DFT results

- In2PN (P3m1): DFT (r2SCAN) atomic volume 20.3 Å3/atom
- NaIn2I3 (Immm): PET-MAD-S 1.6 (machine-learned potential) atomic volume 39.2 Å3/atom
- In2Te (Cmcm): DFT (r2SCAN) atomic volume 30.7 Å3/atom
- FeSi-type RuSi (#198), +3% strain applied along the [001] axis: rVV10 atomic volume 13.6 Å3/atom